Computed values

We ran r²SCAN on Li3UO4 (I4/mmm) (+2% [100] uniaxial strain) and found that its largest single-site spin moment (m_max) is 0.821 μ_B, its energy relative to the unstrained structure is 2.484 meV/atom and its σ (uniaxial, tension positive) is 3.719 GPa. When Sr2Ge (Fm-3m) is calculated with PBEsol, the bulk modulus is 30 GPa. When Sc2Rh4ZnGa (P4/mmm) is calculated with r²SCAN, the phonon-limited basal-plane resistivity at room temperature is 9.519 μΩ-cm, the e-ph resistivity at room temperature (I ∥ c) is 9.333 μΩ-cm, the electron-phonon interaction constant lambda is 0.159 and the electronic mean free path at room temperature is 17.31 nm. We ran HSE06 on LaCo2Sn2B (P4/mmm) and found that its formation energy is -0.26 eV per atom. When GeSe2 (I-42d) (biaxially strained by -3% in the (110) plane) is calculated with r²SCAN (remark: without LO-TO splitting), the highest optical phonon frequency at Γ is 301 cm⁻¹. We ran BEEF-vdW on RbGeH2 (C2) and found that its calculated lowest direct bandgap is 1.878 eV. When LaPtIn3 (I4mm) (+2% biaxial strain in the (001) plane, other dimensions held) is calculated with HISS, the calculated energy band gap is 0.00 eV. When Ti6O (Cmmm) is calculated with PBEsol, the electron-phonon interaction constant lambda is 0.352 and the electronic mean free path at room temperature is 3.859 nm. We ran HSE06 on YLuInO2 (I4mm) and found that its calculated energy band gap is 0.00 eV. We ran r²SCAN on Cs2CdCl2Br2 (I4/mmm) and found that its static dielectric constant ε0 is 7.0. We ran r²SCAN on Al2SbAs (P4/mmm) and found that its density of states N(E) averaged over approximately EF ± 0.2 eV is 0.498 states/eV per atom and its ⟨vF⟩ is 6.086 10⁵ m/s. When Mg2Zr2Zn (I4/mmm) is calculated with PBEsol, the bulk modulus is 71 GPa. We ran PBEsol on Lu2CuAu (Fm-3m) (on the lattice of Y2CuAu) (remark: without LO-TO splitting) and found that its highest optical phonon frequency at Γ is 107 cm⁻¹. We ran HISS on Ti2Cd (P63/mmc) (remark: doubtful: the run may have ended in a false, metastable or unconverged electronic or spin state) and found that its total magnetic moment per atom is 0.75 μB per atom. We ran PET-OMat-S (machine-learned potential) on Hg7S2Se2Te3 (R3m) and found that its Hill shear modulus is 13.86 GPa, its Hill-averaged Young's modulus is 37.05 GPa, its elastic constant C11 is 60.58 GPa, its elastic constant C12 is 26.80 GPa, its elastic constant C13 is 24.65 GPa and its elastic constant C33 is 66.79 GPa. We ran HSE06 on Zr3STe5 (P3m1) (remark: doubtful: it includes the strain energy of another functional's geometry) and found that its formation energy is -1.17 eV per atom.